Computed values

crystal; symmetry; system; method; remark; result
amorphous Ga-Zn oxide (Ga:Zn = 1:5); -; "Zn atom (bonded to 4 O; to 5 O without the defect; 2.79 Å from the defect) at interstitial H (charge +1; as a hydroxyl; nearest metals Zn at 2.4 Å, Zn at 2.4 Å, Zn at 2.5 Å, Zn at 2.6 Å and Zn at 2.8 Å)"; DFT-r2SCAN; "such values missed their lab check; a learned potential made the glass; includes a lasting rearrangement of the glass"; "⁶⁷Zn C_Q 27.4 MHz; EFG tensor asymmetry 0.89"
gas-phase reaction Ti(C5Me5)H3 → Ti(C5Me5)H2 + H; -; -; a collision-limit estimate on ωB97M(2)//PBE0-D3(BJ); "not checked against measurements; a structure keeps a stray imaginary mode"; "common logarithm of an upper bound on the high-pressure-limit rate constant in s⁻¹ at 200 °C -9.9; common logarithm of an upper bound on the high-pressure-limit rate constant in s⁻¹ at 300 °C -5.1; common logarithm of an upper bound on the high-pressure-limit rate constant in s⁻¹ at 400 °C -1.8"
monoclinic HfO2; P21/c; S on O's site next to Sn on Hf's site, charge -2, on the O site with 3 Hf at 2.04 to 2.14 Å; DFT-r2SCAN; -; "Q_O (Bader, single atom at r = 2.3 Å from the defect centre) -1.30 e; Q_O (Bader, single atom at r = 2.4 Å from the defect centre) -1.32 e; Q_O (Bader, single atom at r = 2.5 Å from the defect centre) -1.33 e; Q_Hf (Bader, single atom at r = 2.7 Å from the defect centre) 2.52 e; Q_O (Bader, single atom at r = 2.7 Å from the defect centre) -1.29 e; Q_Hf (Bader, single atom at r = 2.8 Å from the defect centre) 2.53 e"
α-cristobalite SiO2(101) with 4.9 F per nm²; -; ligand transfer F* + AlF(CH3)2 → CH3* + AlF2(CH3), which hands CH3 to a top Si atom (originally bonded to 3 O and 1 F), 1.63 nm² cell; ωB97M-V//r²SCAN+rVV10; "r2SCAN+rVV10 missed its lab check on barriers; a higher saddle may lie on the way"; "activation energy Ea, referenced to the adsorbed state 0.89 eV; ΔETS (relative to the separated reactants) 0.30 eV; reverse activation barrier relative to an intermediate 1.63 eV; effective barrier including desorption, defined as the largest rise from any state to a later state 0.89 eV"
the gas-phase oxidative addition PtCl2(CO)2 + PH3 → PtH(PH2)Cl2(CO)2; -; -; transition-state theory with Eckart tunneling on r²SCAN-D4//ωB97X-D3(BJ); "the same calculation in ωB97M-V missed its lab check on rates; may be far slower at low pressure"; "log₁₀ of the second-order rate constant (cm³ molecule⁻¹ s⁻¹) in the infinite-pressure limit at 100 °C -31.8; log₁₀ of the second-order rate constant (cm³ molecule⁻¹ s⁻¹) in the infinite-pressure limit at 200 °C -27.9; log₁₀ of the second-order rate constant (cm³ molecule⁻¹ s⁻¹) in the infinite-pressure limit at 300 °C -25.3; log₁₀ of the second-order rate constant (cm³ molecule⁻¹ s⁻¹) in the infinite-pressure limit at 400 °C -23.4"
layered hexagonal AlN co-doped with 16.7 cat% Mg and 16.7 cat% Ti, held flat; -; Al32Mg8Ti8N48 SQS supercell, one configuration, coherent with wurtzite (0001) at +2% biaxial strain; HSE06 on r²SCAN+rVV10 geometries; this method missed its lab check; calculated band gap (counting any defect levels) 1.47 eV
sapphire (Al2O3); -; complex formed by an oxygen vacancy and fluorine substituting for oxygen (V_O–F_O), net magnetization 1 μB (q = +2), 0 μB (q = +1); DFT-r2SCAN; "the pair isn't bound at some charges; this method missed its lab check"; "transition level ε(+2/+1) measured from the VBM 2.88 eV; transition level ε(+2/+1) measured down from the CBM 4.27 eV"
Cl-adsorbed GaN(10-10) (θ = 2.0 Cl/nm², initially adsorbate-free surface); -; reaction HCl(g) → Cl(surface) + 1/2 H2(g), periodic surface cell, 0.99 nm² in area; rev-vdW-DF2//r²SCAN+rVV10; not checked against measurements; mean reaction energy between zero coverage and this coverage -0.50 eV
InGaZnO4; P2/m; Li on Zn's site next to N on O's site, with its cations ordered, on the O site with 2 Ga + 2 Zn neighbours at a mean 2.03 Å, net spin 1 μB at charge +1 and 0 μB at charge 0; DFT-HSE06; "one charge is never the lowest (negative U); such energies were too low in their lab check"; "vertical electron photoionization energy of the defect in charge state 0 2.76 eV; vertical emission energy for radiative hole capture at charge state 0 0.26 eV"
initially bare Ag(111), after adsorbing 27.8 O per nm²; -; removal of one surface atom as Ag(g), 0.86 nm² cell; rev-vdW-DF2//r²SCAN+rVV10; "not checked against measurements; a rebuilt layer, which a real surface needn't reach; an upper bound; the slab may be too thin"; removal energy at the easiest site found, with any ligands taken from the surface 2.85 eV
indium gallium oxide (amorphous, 2 In per 1 Ga); -; Ga atom (bonded to 4 O at 1.84 to 1.87 Å), quenched structure 8, no defects; LAK on r²SCAN geometries; "such values missed their lab check; a learned potential made the glass"; ⁷¹Ga NMR quadrupolar coupling parameter C_Q -2.7 MHz
non-passivated (11-20) surface of 4H-SiC; -; reacted H2O (split into OH (on Si) and H (on C)), 0.93 nm⁻² coverage; r²SCAN on r²SCAN+rVV10 geometries; other products may be lower; adsorbate-induced vacuum level shift relative to the adsorbate-free surface 0.03 eV
a single Re adatom on bare β-Si3N4(0001); -; unreacted with the surface; HSE06+D3(BJ)//r²SCAN+rVV10; "the same calculation in r2SCAN+rVV10 missed its lab check; the surface is metastable, as it has a lower form"; Eb = E_slab + E_atom − E_slab+atom 5.69 eV
reaction of the F⁻ anion with Ti(OH)2F–OTi(OH)3 (model compound for TiO2) that cleaves the Ti–O linkage in water; -; 3 added explicit waters, c(etchant) = 1 mol/L, via initial addition of the new group to the metal; ωB97M-V/C-PCM//B3LYP-D4; "this method missed its lab check; includes the metal's uptake of water; the metal may hold too few waters; forms with a further bridge, which can be much lower, were left out"; "ΔG of the reactant complex vs. separated reactants (25 °C) -23.3 kJ mol⁻¹; first transition-state free energy referenced to the reactants at infinite separation (titanium–fluorine bond formation, 25 °C) -9.3 kJ mol⁻¹; relative free energy of the bond-intact second intermediate bearing a new non-aqua ligand on the metal (25 °C, sum of isolated reactants set to zero) -35.6 kJ mol⁻¹"
Si2CN4; Aea2; indium substituting for carbon (In_C); DFT-r2SCAN; -; "Bader charge of the In atom in charge state +2 1.77 e; Bader charge of the In atom in charge state +1 1.55 e; Bader charge of the In atom in charge state -1 1.46 e; Bader charge of the In atom in charge state -2 0.99 e; Bader charge of the In atom in charge state -3 1.31 e"
amorphous Ga-Zn oxide (Ga:Zn = 1:2); -; "Zn atom (bonded to 3 O; to 4 O without the defect; 1.71 Å from the defect) at an O vacancy (charge 0; the missing O was bonded to 1 Ga and 3 Zn; nearest metals Zn at 1.6 Å, Zn at 1.7 Å, Ga at 1.8 Å, Zn at 2.3 Å and Zn at 3.5 Å)"; DFT-r2SCAN; "such values missed their lab check; a learned potential made the glass"; "⁶⁷Zn C_Q -19.2 MHz; EFG tensor asymmetry 0.77"